{"compound": "C20H12Cl2N4O4", "space_group": "Cc", "method": "r2SCAN+D3(BJ)", "hole effective mass (harmonic mean over directions) [m_e]": 5.655}
{"compound": "CdB2O4 (cadmium metaborate)", "space_group": "I4/m", "system": "-3.6% [001] uniaxial strain", "method": "DFT-r2SCAN", "hole effective mass (harmonic mean over directions) [m_e]": 1.481, "strain-induced change in total energy [meV/atom]": 17.95, "tension-positive uniaxial stress [GPa]": -15.16}
{"compound": "ordered InAl0.5Ga0.5Se3", "space_group": "R3m", "system": "-1.5% [11-20] uniaxial strain", "method": "rev-vdW-DF2", "hole effective mass (harmonic mean over directions) [m_e]": 0.654, "strain-induced change in total energy [meV/atom]": 1.392, "tension-positive uniaxial stress [GPa]": -1.133}
{"compound": "ordered W0.5Mo0.5AsBr", "space_group": "P3m1", "system": "(0001) in-plane biaxial strain of -1%", "method": "TASK", "hole effective mass (harmonic mean over directions) [m_e]": 2.278}